DFT results

Q: What does r2SCAN+rVV10 give for a bilayer with PtTe2 on top of Mo0.5W0.5Se2?
A: The E_b is 15.85 meV/Å^2, the interlayer distance d is 3.651 Å and the interfacial dipole is 0.017 eV.

Task: estimate the r2SCAN+rVV10 result for a bilayer with PtTeS on top of MoSeS.
Answer: E_b 16.50 meV/Å^2, interlayer distance d 3.245 Å and interfacial dipole 0.114 eV